Computed values

BaAu4As3 (space group P4/mmm) by r2SCAN => average Bader charge of Ba 1.35 e, average Bader charge of Au -0.27 e, average Bader charge of As -0.09 e